DFT results

Within DFT-PBEsol, rhombohedral In₂Pd₃ in R3̄m, No. 166 (at the lattice parameters of Li₃In₂) is found to have a computed band-gap energy of 0.00 eV.
As measured, CSi (F-43m) has a band gap of 2.2 eV (3C, bulk). zinc-blende CSi was studied in DFT-HSE06, where its computed band-gap energy equals 2.24 eV.
trigonal AgCuGaInO₄ in P3m1, No. 156 was studied in DFT-PBEsol, where its computed band-gap energy equals 0.00 eV.
rhombohedral GeS₃Sn₄Te₂ in R3m, No. 160 was studied in DFT-HSE06 (remark: doubtful: the gap is so narrow that the bands may be crossed or inverted), where its computed band-gap energy equals 0.09 eV.